DFT (r2SCAN) predicts that tetragonal NiZnGa in P4$_{2}$/mmc, no. 131 has an elastic tensor component C$_{11}$ of 223 GPa, an elastic tensor component C$_{12}$ of 26.6 GPa, an elastic tensor component C$_{13}$ of 83.3 GPa, an elastic tensor component C$_{33}$ of 259 GPa, an elastic tensor component C$_{44}$ of 57.0 GPa and an elastic tensor component C$_{66}$ of 27.1 GPa.
DFT (r2SCAN) gives Ta3Mn2Rh in P4/mmm a reflectance at 450 nm of 55 %, a reflectance at 550 nm of 55 %, a reflectance at 633 nm of 55 % and a reflectance at 650 nm of 55 %.
DFT (r2SCAN) predicts that ScZn2Ga in P4/mmm has an incompressibility of 87 GPa.
DFT (r2SCAN) predicts that IrAg2Zn8 in Immm has a volume-normalized absorption cross section of a small nanosphere in water (400–700 nm) of 15 μm²/μm³ and a volume-normalized absorption cross section of a small nanosphere in water (700–1350 nm) of 4.4 μm²/μm³.
hybrid DFT (HSE06) predicts that RbTlMgF6 in Imma has a computed lowest direct bandgap of 5.18 eV, a computed band-gap energy (incl. SOC) of 5.03 eV and a computed smallest same-k valence-to-conduction gap with SOC of 5.17 eV.
r²SCAN+rVV10 predicts that Sr4Bi2Sb in I-42d has an electric field gradient V$_{zz}$ at Sr of -1.92 ×10²¹ V/m², an EFG asymmetry parameter η at the Sr site of 0.25, an unsigned quadrupole coupling constant (QCC) of Sr of 14.1 MHz, a highest pure quadrupole resonance frequency of strontium of 2.34 MHz, an electric field gradient V$_{zz}$ at Bi of -14.2 ×10²¹ V/m² and an EFG asymmetry parameter η at the Bi site of 0.46.
DFT (r2SCAN) gives cubic Ca$_{3}$Ni$_{4}$Al$_{4}$ in I$\bar{4}$3m, no. 217 an average QTAIM charge of Ca of 1.33 e, an average QTAIM charge of Ni of -1.92 e and an average QTAIM charge of Al of 0.93 e.
DFT (r2SCAN) predicts that monoclinic Mg$_{2}$In$_{2}$Sn in C2/c, no. 15 has a bulk resistivity times mean free path along the axis where the product is largest of 13.7 ×10⁻¹⁶ Ω m².
DFT (r2SCAN) gives orthorhombic IrCuB in Fdd2, no. 43 a number of electrons in occupied 5d states per Ir atom of 7.9, a centre of gravity of the occupied Ir 5d states with respect to the Fermi energy of -4.12 eV, a number of electrons in occupied 3d states per Cu atom of 9.7, a centre of gravity of the occupied Cu 3d states with respect to the Fermi energy of -3.02 eV, a number of electrons in occupied 2p states per B atom of 2.6 and a centre of gravity of the occupied B 2p states with respect to the Fermi energy of -5.27 eV.
r²SCAN+U predicts that triclinic LiMnHP$_{2}$O$_{7}$ in P$\bar{1}$, no. 2 has an electron density-of-states effective mass of 0.56 m_e, a 300 K effective density of conduction-band states N$_{C}$ of 1e+19 per cm³, an energy separation to the next conduction band of the same spin of 0.61 eV, a hole effective mass of 50 m_e, a hole DOS effective mass of 17 m_e and a valence band effective density of states N$_{v}$ at 300 K of 1.7e+21 per cm³.
DFT (r2SCAN) gives orthorhombic Ca$_{2}$MgCu in Cmcm, no. 63 an interband imaginary permittivity ε″ at 3 eV of 4.4 and an interband imaginary permittivity ε″ at 5 eV of 3.0.
DFT (r2SCAN) predicts that NbFe4Ru in F-43m has a ħω_p of 3.32 eV, a √⟨v_F²⟩ of 2.72 ×10⁵ m/s, a ρ$_{0λ}$ product of 13.4 ×10⁻¹⁶ Ω m² and a spin polarization P of the electric current of 13 %.